* bimolecular oxidative-addition reaction between Ru(C6H6)(g) and HBr(g) producing RuH(C6H6)Br(g): ωB97X-D3(BJ) Hirshfeld (stockholder) charge of ruthenium in the product 0.30 e